Computed values

ClLaO3Se (P21/m, No. 11)
functional: HISS
remark: doubtful
average electron effective mass: 1.69 m₀